rigid-ion Morse (force field) gives Mg2SnSiO6 (space group R3) (+1.5% uniaxial strain along [0001]) a volume of 10.4 Å³ per atom.

DFT-LDA predicts that Ti3V3C4 (space group P3m1) has a volume of 10.8 Å³ per atom.